DFT results

monoclinic TaI<sub>2</sub>ClF<sub>6</sub> [C2/c]; rev-vdW-DF2; density 4.30 g/cm³; energy above competing phases 66 meV/atom
trigonal SrYPt<sub>2</sub>Sb<sub>2</sub> [P-3m1]; DFT-PBEsol; magnetic moment 0.0 μB/atom
cubic TlRa<sub>2</sub>NbO<sub>6</sub> [Fm-3m]; a calculation of effective masses (r2SCAN on HSE06's structure, without spin-orbit coupling); mean hole mass 0.83 mₑ; density-of-states mass of the electrons 0.68 mₑ; electron mass in the lightest direction 0.33 mₑ; electron mass in the heaviest direction 0.33 mₑ; electrons' distance to the next band at their edge 1.58 eV; density-of-states mass of the holes 8.69 mₑ
cubic GeTe [Fm-3m]; r2SCAN+rVV10; density 6.33 g/cm³; cohesive energy 3.30 eV/atom [observed: density 6.14 g/cm³ (halite); GeTe (R3m): cohesive energy 589 kJ/mol (heats of formation)]